Simulation summary

1. Al2Co3Cu(11-20) surface [P3m1], 5.2 Å film: PBEsol net magnetization 0.61 μB per atom
2. Co6HfZn5, (010)-oriented slab, about 12 Å thick ({110} on the underlying cubic axes), with In for the outermost Zn: PBEsol (remark: doubtful) net magnetization 0.04 μB per atom
3. europium dicarbide (EuC2) [I4/mmm], (100) face, 3.8 Å film: r2SCAN net magnetization 2.33 μB per atom
4. Al2O7V2(001) surface [C2/c], 14.5 Å film: HISS net magnetization 0.18 μB per atom
5. Fe, (0001) film, about 8 Å thick, with Ag for the outermost Fe: PBEsol (remark: doubtful) net magnetization 0.28 μB per atom
6. Cu4Ni4Pd(001) surface [I4/mmm], 3.5 Å film: optPBE-vdW net magnetization 0.29 μB per atom
7. NbO4V [Pmc21]: HSE06 net magnetization 0.33 μB per atom
8. Al2EuGe2(11-20) surface [P-3m1], 8.4 Å film: HSE12 net magnetization 1.40 μB per atom
9. As2MnPdSr(100) surface [I-4m2], 4.2 Å film: r2SCAN net magnetization 0.71 μB per atom
10. Co7Pt3 [C2/m]: r2SCAN net magnetization 1.50 μB per atom
11. dicobalt germanide (Co2Ge) [P4/nmm], (001) face, 11.7 Å film: r2SCAN net magnetization 0.90 μB per atom
12. AgMnBr3 [C2/m]: HISS net magnetization 1.00 μB per atom
13. CrS6Sb2 [C2/m]: OFR2 net magnetization 0.27 μB per atom
14. cupric sulfate (CuSO4) [P21/m], isolated sheet, 1 layer: r2SCAN+D3(BJ) (remark: not the ground state) net magnetization 0.17 μB per atom
15. AlFeMn [P4/nmm]: r2SCAN (remark: doubtful: it relaxed to a cell whose proportions differ from the given one's by over 8%) net magnetization 1.43 μB per atom
16. Mn3Sn(10-10) surface [P63/mmc], 9.3 Å film: r2SCAN net magnetization 2.93 μB per atom
17. Cu2Sb-type manganese aluminum germanide: LDA net magnetization 0.74 μB per atom [experiment: saturation moment per atom = 0.567 μB (Cu2Sb type, spontaneous moment)]
18. NbCr2Se6 [C2/m], sheet, 1 layer: HISS net magnetization 0.63 μB per atom
19. Cu5Ni(11-20) surface [P-3m1], 3.8 Å film: r2SCAN+rVV10 net magnetization 0.11 μB per atom
20. CdI2-type vanadium dibromide, isolated sheet, 1 layer: LDA (remark: not the ground state) net magnetization 1.00 μB per atom
21. K2NiCl4 [I4/mmm]: AM05 net magnetization 0.09 μB per atom
22. CrN5Ti4 [I4/mmm]: HISS (remark: not the ground state) net magnetization 0.23 μB per atom
23. Fe13Ga2In [Amm2]: BEEF-vdW net magnetization 1.94 μB per atom
24. Ag3Co2Cu [P3m1]: HSE06 net magnetization 0.66 μB per atom
25. Sr4MoWO8 [Cmmm]: PBEsol net magnetization 0.08 μB per atom
26. Fe4PdNi5 [Pmmm], (110) surface, 4.1 Å film: r2SCAN net magnetization 1.62 μB per atom
27. Rh2Co [P-3m1]: r2SCAN net magnetization 0.76 μB per atom
28. MnO4Pd [C2/m], isolated sheet, 2 layers: rVV10 (remark: not the ground state) net magnetization 0.50 μB per atom
29. Br2ClCr [C2/m]: LAK net magnetization 0.75 μB per atom
30. cesium hexachloroosmate(IV) (Cs2OsCl6) [Fm-3m], (111) face, 11.7 Å film: LDA net magnetization 0.22 μB per atom
31. CoV, (110)-oriented slab, about 10 Å thick, with Cu for the outermost Co: r2SCAN (remark: doubtful) net magnetization 0.98 μB per atom
32. Ge2NiPr(001) surface [Cmcm], 4.2 Å film: PBEsol net magnetization 0.63 μB per atom